- Ga4NAs2Sb [I-4], P substituting for N, 1 in 4: LDA (remark: doubtful: it includes the strain energy of another functional's geometry) ΔE_sub -0.08 eV
- ordered Ba0.5Ca0.5SrZnBi2 [Cm, #8]: r2SCAN volume 34.1 Å3/atom
- Hf2TaMoSi2 [Pmc2_1, #26], Nb substitutional on Ta (Nb_Ta), 1 in 4: HSE12s DOS within ~0.4 eV of E_F 0.219 states/eV per atom
- AgAuIn2O4 [P2/m, #10]: PBEsol reciprocal of the direction-averaged inverse hole effective mass 0.493 m₀, enthalpy of mixing ΔH_mix from the R-3m end members AgInO2 and AuInO2 -12.33 meV per atom
- K2Cu2Si3C [I4mm, #107]: PBEsol highest zone-center phonon frequency of the computed cell 1201 1/cm
- La2Au3Zn4Ga [P-4m2, #115]: r2SCAN lattice parameter along the a axis 4.326 Å, lattice parameter c 10.92 Å
- Ti4Co3Pd [R-3m, #166]: EAM (force field) volume 14.9 Å3/atom
- Hf3Ni2Ge4 [C2/m, #12]: r²SCAN+rVV10 DOS within ~0.4 eV of E_F 0.411 states/eV per atom
- Ni3Se4O10Cl2 [C2/m], Fe substituting for Ni (site 1 of 2), 16.7% Fe: r2SCAN (remark: not the ground state) M_tot per cell 14 μ_B, highest spin magnetic moment among all atomic sites 3.574 μ_B
- SrCu3O4 [P4/mmm], neutral O vacancy, 32-atom cell, from the pure elements: HSE06 (remark: doubtful: it includes the strain energy of another functional's geometry) defect formation energy 3.55 eV
- Ca3PdCu [P2_1/m, #11], (010) facet, 8.3 Å film: optB88-vdW DOS within ~0.2 eV of E_F 0.549 states/eV per atom
- NbTe2, two-dimensional crystal: HISS workfunction 5.34 eV
- Ca2NH [Fd-3m], (001) surface, 12.5 Å film: HSE12s computed bandgap energy 2.23 eV
- Ba2OHI [C2/m, #12], (100) facet, 18.2 Å film: PBEsol surface formation energy 0.33 J/m^2
- ordered SrAg2Te0.5S1.5 [Amm2, #38]: PBEsol (remark: doubtful: it relaxed to a cell whose proportions differ from the given one's by over 8%) electron effective mass 0.13 m₀
- Mg15CuSi8 [Cm]: LDA DOS within ~0.4 eV of E_F 0.258 states/eV per atom